First-principles data

When the Al_Hf–In_Hf center in monoclinic hafnium oxide (charge -1, spin 1/2, about C1 symmetry, nucleus: Hf with 7 O at 2.07 to 2.21 Å, 3.13 Å from the atom with the most spin) is calculated with HSE06 (remark: this charge is never the stable one), the integrated spin magnetization in the atom's Voronoi volume is -0.005 electrons and the d-projected spin magnetization within the atom's PAW sphere is -0.004 electrons. When the reaction Rh(cod)(Cp)* → Rh(Cp)* + cod* on Rh(211) precovered with 11.2 H per nm² (1.78 nm² cell, cod: 1,5-cyclooctadiene) is calculated with harmonic transition-state theory on optB88-vdW//rev-vdW-DF2 (remark: the same calculation in rev-vdW-DF2 missed its lab check on clean surfaces' barriers; DFT didn't follow the whole path; may be too fast, as any rise to the separated fragments isn't counted), the common logarithm of the reaction probability per surface collision from the gas phase at 300 °C, layer blocking not included is -0.6.